DFT results

HSE06+D3(BJ) run on CuSO4 in P2_1/m, No. 11, two-dimensional (2D) nanosheet, 1-layer slab (remark: not the ground state) finished: ionization potential = 9.08 eV
SevenNet-l3i5 (machine-learned potential) run on Ni3Rh2 in R-3m, No. 166, (10-11) facet, 8.9 Å thick film finished: surface energy σ = 2.26 J m⁻²
r2SCAN run on Al6GaAg2 in C2/m, No. 12, (100) facet, 12.7 Å thick film finished: work function φ = 4.05 eV
r²SCAN+rVV10 run on 3R-CaGe2, (11-20) facet, 9.9 Å thick film finished: work function φ = 3.79 eV